Calculated properties

Calculations on gaseous [Mo(OH)4]2 with PBE0-D3(BJ) (remark: a ground state's spin is unsure) yield an energy of the broken-symmetry singlet relative to the quintet of -0.7 kJ/mol.